First-principles data

With transition-state theory on rev-vdW-DF2//r2SCAN+rVV10, we obtain for the reaction [CHO2]* + HfCl4 → Cl* + [CHO2]HfCl3 at a full inhibitor layer of HCOOH (bound by HCOOH + OH* → CHO2* + H2O; 4.1 per nm²) on amorphous SiO2 with 4.1 OH per nm² (1.45 nm² cell, gas at 10 Pa) (remark: not checked against measurements; from a constrained structure, not a true saddle; one patch of a glass that a learned potential made; the slab has a lower form; with estimated vibrations) a log10 of the net rate per site in s⁻¹, ignoring competing reactions (150 °C) of -4.6, a log10 of the net rate per site in s⁻¹, ignoring competing reactions (250 °C) of -4.0 and a log10 of the net rate per site in s⁻¹, ignoring competing reactions (350 °C) of -3.5.